According to DFT (r2SCAN), monoclinic PtHfIrO$_6$ (Pm) has a volume of 11 Å³/atom.
At the r2SCAN+rVV10 level, La2MgSnTe6 (Pmm2) shows a volume of 32 Å³/atom.
According to DFT (r2SCAN), triclinic Ge$_2$Si (P-1) has a volume of 22 Å³/atom.
According to r2SCAN+U, monoclinic Sr$_2$Ti$_2$AsF$_5$ (P2/c) has a volume of 17 Å³/atom.
At the r2SCAN+rVV10 level, monoclinic Zn$_3$HfPN$_5$ (P2$_1$) shows a volume of 11 Å³/atom.
At the r2SCAN+rVV10 level, CoRhTe6Zr (Cm) shows a volume of 26 Å³/atom.
At the r2SCAN+rVV10 level, trigonal MgSb$_5$ (P-3m1) shows a volume of 29 Å³/atom.
At the DFT (r2SCAN) level, monoclinic ordered Ga$_{0.5}$Al$_{1.5}$O$_3$ (Pc) (nonmagnetic calculation) shows a volume of 9 Å³/atom.